{"formula": "3R-molybdenum(IV) sulfide", "sg": "R3m, no. 160", "case": "Mn at an interstitial site", "xc": "DD-RSH-CAM", "remark": "a lower state may be missing; a less sure level; may be too deep; less sure for a partly filled d or f shell; this method missed its lab check", "(+2/+1) double donor level above the valence band [eV]": 0.94, "(+2/+1) double donor level below the conduction band [eV]": 0.38, "(+1/0) donor level above the valence band [eV]": 1.21, "(+1/0) donor level below the conduction band [eV]": 0.11}
{"formula": "silicon-rich amorphous SiN:H network in which H makes up 13% of the atoms (Si52N56H16 cell)", "case": "reaction Si-H + HBr → Si-Br + H2 of one molecule with one Si-H bond, mean of representative bonds, n = 3", "xc": "PBE0-D3(BJ) on r2SCAN+rVV10 geometries", "remark": "the same calculation in r2SCAN+rVV10 missed its lab check on reaction energies; the glass is a bond-switching model", "energy of reaction (referenced to the free gas and pristine glass, with the byproduct desorbed to the gas phase, negative when favorable) [eV]": -0.61}